Mo1 Os3 (Pm$\bar{3}$m)
functional: r2SCAN meta-GGA
volume per atom: 14.4 A^3/atom